crystal & symmetry & functional & volume per atom [Å^3/atom] \\
\hline
ordered In0.5Ga0.5N & P3m1 & GGA-PBEsol & 13.4 \\